Computed values

cubic Sn2K2O3 / r²SCAN+rVV10 / enthalpy of formation: -1.64 eV/atom
tetragonal Hf4CN4 (I4/m), no spin / DFT (r2SCAN) / enthalpy of formation: -1.61 eV/atom
NaGaO2 (R-3m) / DFT (r2SCAN) / enthalpy of formation: -2.04 eV/atom
Ti12Ga8PN3 (R32), no spin / DFT (r2SCAN) / enthalpy of formation: -0.94 eV/atom
BeSO4 (I-4) / r²SCAN+rVV10 / enthalpy of formation: -2.01 eV/atom [observed: formation enthalpy = -288.05 kcal/mol (α, 298 K)]
monoclinic sodium strontium orthoborate (P21/c) / DFT (r2SCAN) / enthalpy of formation: -2.76 eV/atom
VRh2Be (Fm-3m) / DFT (r2SCAN) / enthalpy of formation: -0.53 eV/atom
Fe4Ni (Fmmm) / DFT (r2SCAN) / enthalpy of formation: -0.02 eV/atom
triclinic Pb8Ge7MoF48 (P-1) / PBE0 / enthalpy of formation: -2.58 eV/atom
monoclinic Sr2SiS4 (P21) / DFT (r2SCAN) / enthalpy of formation: -1.82 eV/atom
monoclinic ZnSr2TeO6 (C2/m) / hybrid DFT (HSE06) / enthalpy of formation: -2.05 eV/atom
InNb6Te8 (R-3) / DFT (r2SCAN) / enthalpy of formation: -0.44 eV/atom
tetragonal Ga4Sr (I4/mmm) / DFT (r2SCAN) / enthalpy of formation: -0.48 eV/atom
triclinic In16CaSr15O40 (P1) / r²SCANh / enthalpy of formation: -2.36 eV/atom
cubic TiHf3C4 (Pm-3m) / DFT (r2SCAN) / enthalpy of formation: -1.01 eV/atom
triclinic Ta8Ga7MnF48 (P1) / PBE0 / enthalpy of formation: -3.00 eV/atom
tetragonal Ir5Mg3Si2 (P4/mbm) / DFT (r2SCAN) / enthalpy of formation: -0.56 eV/atom
tetragonal Zr5Te4 (I4/m) / r²SCAN+rVV10 / enthalpy of formation: -0.98 eV/atom
KCuZnTe2 (I-4m2) / r²SCAN+rVV10 / enthalpy of formation: -0.62 eV/atom
tetragonal BiMgK (P4/nmm) / DFT (r2SCAN) / enthalpy of formation: -0.63 eV/atom
Cs2ZnBr4 (Pnma) / r²SCAN+rVV10 / enthalpy of formation: -1.68 eV/atom
trigonal Ti3LiS6 (P-3m1) / r²SCAN+rVV10 / enthalpy of formation: -1.58 eV/atom
orthorhombic Ti3HfN4 (Cmmm) / DFT (PBEsol) / enthalpy of formation: -1.88 eV/atom
orthorhombic Ga3Ni2Ca3 (Cmcm) / DFT (r2SCAN) / enthalpy of formation: -0.46 eV/atom